Sr₂PtAl (R3m)
functional: optB88-vdW
elastic Debye temperature: 130.9 K

pyrite-type SiP₂ (Pa3̄)
functional: DFT (r2SCAN)
phonon-limited resistivity at 300 K: 21.6 μΩ cm